Simulation summary

* Y3ScO6 in R-3, +1% uniaxial strain along [11-20]: HISS computed electronic band gap 7.02 eV
* PtCuGa4 in P4/mmm, no. 123: DFT (PBEsol) computed electronic band gap 0.00 eV
* Sc2O2Se in P-3m1, no. 164, -1% [0001] uniaxial strain: hybrid DFT (HSE06) computed electronic band gap 2.23 eV
* ordered NiSn0.5Ge1.5 in Pn-3m, no. 224: AM05 computed electronic band gap 0.00 eV